## Mg3ZnO4 (Pmn21)
r2SCAN results
mh* along the heaviest direction: 6.99 mₑ
separation ΔE between the top valence band and the next lower band at the hole band edge: 0.11 eV
minimum CB to CB+1 separation ΔE_min around the CBM: 3.67 eV
closest approach in energy of the top valence band to the next lower band around the VBM: 0.03 eV

## FeP4 (C2221)
r2SCAN results
mh* along the heaviest direction: 1.226 mₑ
separation ΔE between the top valence band and the next lower band at the hole band edge: 0.61 eV
n-type Nv*K*: 2.4

## AgAuI2 (I-42d)
r²SCAN+rVV10 results
mh* along the heaviest direction: 0.72 mₑ
separation ΔE between the top valence band and the next lower band at the hole band edge: 0.00 eV
minimum CB to CB+1 separation ΔE_min around the CBM: 2.36 eV
closest approach in energy of the top valence band to the next lower band around the VBM: 0.00 eV
maximum electron or hole effective mass over all directions: 0.72 mₑ
greater of the density-of-states masses mde and mdh: 1.79 mₑ

## Zn3SeS2 (Imm2)
r2SCAN results
mh* along the heaviest direction: 3.439 mₑ
separation ΔE between the top valence band and the next lower band at the hole band edge: 0.09 eV

## LiNbO3-type ZnGeO3 (R3c)
r2SCAN results
mh* along the heaviest direction: 4.52 mₑ
separation ΔE between the top valence band and the next lower band at the hole band edge: 0.00 eV
minimum CB to CB+1 separation ΔE_min around the CBM: 3.68 eV
closest approach in energy of the top valence band to the next lower band around the VBM: 0.00 eV

## Ba3Sc2O5Te (P4/mmm)
r2SCAN results
remark: or more
mh* along the heaviest direction: 50 mₑ

## wolframite-type GaTaO4
r2SCAN results
mh* along the heaviest direction: 4.62 mₑ
separation ΔE between the top valence band and the next lower band at the hole band edge: 0.30 eV
minimum CB to CB+1 separation ΔE_min around the CBM: 0.02 eV
closest approach in energy of the top valence band to the next lower band around the VBM: 0.00 eV
splitting between the spin-up and spin-down conduction band minima: 0.00 eV
energy separation between the VBM and the opposite-spin valence band edge: 0.00 eV

## Ba2ZnTeO6 (Fm-3m)
r2SCAN results
mh* along the heaviest direction: 2.21 mₑ
separation ΔE between the top valence band and the next lower band at the hole band edge: 0.00 eV
min[E_CB2(k) − E_CB1(k)] for k near the CBM: 4.15 eV
closest approach in energy of the top valence band to the next lower band around the VBM: 0.00 eV
splitting between the spin-up and spin-down conduction band minima: 0.00 eV
energy separation between the VBM and the opposite-spin valence band edge: 0.00 eV

## β-SrCN2
r²SCAN+rVV10 results
mh* along the heaviest direction: 1.86 mₑ
separation ΔE between the top valence band and the next lower band at the hole band edge: 0.00 eV
minimum CB to CB+1 separation ΔE_min around the CBM: 3.18 eV
closest approach in energy of the top valence band to the next lower band around the VBM: 0.00 eV
limited electron DOS mass: 0.58 mₑ

## Ta2Mo2O11 (R-3m)
r²SCAN+rVV10 results
mh* along the heaviest direction: 17.18 mₑ
separation ΔE between the top valence band and the next lower band at the hole band edge: 0.04 eV
n-type Nv*K*: 2.1

## Ac2CCl2 (R-3m)
r²SCAN+rVV10 results
remark: or more
mh* along the heaviest direction: 50 mₑ

## Hf5Se2S13 (P21/m)
a calculation of effective masses (r²SCAN on HSE06+D3's structure, without spin-orbit coupling) results
mh* along the heaviest direction: 3.30 mₑ
separation ΔE between the top valence band and the next lower band at the hole band edge: 0.21 eV
minimum CB to CB+1 separation ΔE_min around the CBM: 0.00 eV
closest approach in energy of the top valence band to the next lower band around the VBM: 0.03 eV
splitting between the spin-up and spin-down conduction band minima: 0.00 eV
energy separation between the VBM and the opposite-spin valence band edge: 0.00 eV

## Mn3GeTe4 (R-3m)
r²SCAN+rVV10 results
mh* along the heaviest direction: 0.43 mₑ
separation ΔE between the top valence band and the next lower band at the hole band edge: 0.35 eV
minimum CB to CB+1 separation ΔE_min around the CBM: 0.05 eV
closest approach in energy of the top valence band to the next lower band around the VBM: 0.09 eV

## LiZnP (F-43m)
r2SCAN results
mh* along the heaviest direction: 0.382 mₑ
separation ΔE between the top valence band and the next lower band at the hole band edge: 0.00 eV

## Tl2O (R-3m)
r2SCAN results
mh* along the heaviest direction: 0.36 mₑ
separation ΔE between the top valence band and the next lower band at the hole band edge: 0.62 eV
minimum CB to CB+1 separation ΔE_min around the CBM: 0.43 eV
closest approach in energy of the top valence band to the next lower band around the VBM: 0.45 eV

## Li3BiO4 (P42/mnm)
r2SCAN results
mh* along the heaviest direction: 4.56 mₑ
separation ΔE between the top valence band and the next lower band at the hole band edge: 0.11 eV
minimum CB to CB+1 separation ΔE_min around the CBM: 0.48 eV
closest approach in energy of the top valence band to the next lower band around the VBM: 0.00 eV
splitting between the spin-up and spin-down conduction band minima: 0.00 eV
energy separation between the VBM and the opposite-spin valence band edge: 0.00 eV